Computed values

Within r²SCAN, Ru₂ZrSn (space group P4/mmm) is found to have a ruthenium electric field gradient (V_zz) of -3.35 ×10²¹ V/m², an electric field gradient asymmetry η at the ruthenium nucleus of 0.67, an absolute value of the nuclear quadrupole coupling constant of ruthenium of 37.3 MHz, a position of the highest-frequency peak in the ruthenium NQR spectrum of 10.4 MHz, a zirconium electric field gradient (V_zz) of -2.14 ×10²¹ V/m² and an electric field gradient asymmetry η at the zirconium nucleus of 0.00.

C₁₄H₁₂Cl₂N₂O₂Os (space group C2/c) was studied in r²SCAN+rVV10, where its C 2p PDOS per atom integrated over occupied states equals 2.6, its mean energy of the filled carbon 2p states measured from the valence band edge equals -5.24 eV, its O 2p PDOS per atom integrated over occupied states equals 4.4, its mean energy of the filled oxygen 2p states measured from the valence band edge equals -6.21 eV, its Cl 3p PDOS per atom integrated over occupied states equals 5.5 and its mean energy of the filled chlorine 3p states measured from the valence band edge equals -1.91 eV.

Na₆CaCl₈ (space group Fm3̄m) was studied in r²SCAN, where its elastic stiffness constant C11 equals 45.7 GPa, its elastic stiffness constant C12 equals 10.4 GPa and its elastic stiffness constant C44 equals 12.1 GPa.

BaMg₃Pd (space group Pm3̄m) was studied in r²SCAN, where its mean atoms-in-molecules (AIM) basin volume for Ba equals 33.3 Å^3, its mean atoms-in-molecules (AIM) basin volume for Mg equals 13.8 Å^3 and its mean atoms-in-molecules (AIM) basin volume for Pd equals 63.4 Å^3.

Within r²SCAN, Zn4GaAl5 (space group C2/m) is found to have a partial DOS of Zn 3d states at E_F per eV and Zn atom of 0.016, a partial DOS of Ga 4s states at E_F per eV and Ga atom of 0.10, a partial DOS of Ga 4p states at E_F per eV and Ga atom of 0.31 and a partial DOS of Al 3p states at E_F per eV and Al atom of 0.32.

C₈H₁₆Cl₂O₄Pu (space group P1̄) was studied in r²SCAN+rVV10, where its mean atoms-in-molecules (AIM) basin volume for Pu equals 14.8 Å^3, its mean atoms-in-molecules (AIM) basin volume for H equals 6.7 Å^3, its mean atoms-in-molecules (AIM) basin volume for C equals 8.4 Å^3, its mean atoms-in-molecules (AIM) basin volume for O equals 14.1 Å^3 and its mean atoms-in-molecules (AIM) basin volume for Cl equals 32.1 Å^3.

Within r²SCAN, MgIr₂Al (space group P4/mmm) is found to have an optical dielectric constant (real part, 633 nm) of 2.1 and an optical dielectric constant (imaginary part, 633 nm) of 11.

Within r²SCAN, Y₃Zr (space group P6̄m2) is found to have an atomic volume of 30.6 A^3/atom.

Within r²SCAN+rVV10, LiScBr4 (space group P2/m) is found to have a Sc 3d PDOS per atom integrated over occupied states of 1.5, a Br 4p PDOS per atom integrated over occupied states of 5.5 and a mean energy of the filled bromine 4p states measured from the valence band edge of -1.64 eV.

Ba₄Ag₃Te (space group Pm) was studied in r²SCAN, where its magnetic moment per atom equals 0.06 Bohr magnetons per atom.

LiCe₂Ag₃S₆ (space group C2/m) was studied in r²SCAN, where its mean energy of the filled sulfur 3p states measured from the valence band edge equals -2.60 eV.

Within r²SCAN, Ca₂Rh₄AgSb₃ (space group P4̄m2) is found to have an elastic stiffness constant C11 of 132 GPa, an elastic stiffness constant C12 of 83.2 GPa, an elastic stiffness constant C13 of 106 GPa, an elastic stiffness constant C33 of 164 GPa, an elastic stiffness constant C44 of 32.0 GPa and an elastic stiffness constant C66 of 38.4 GPa.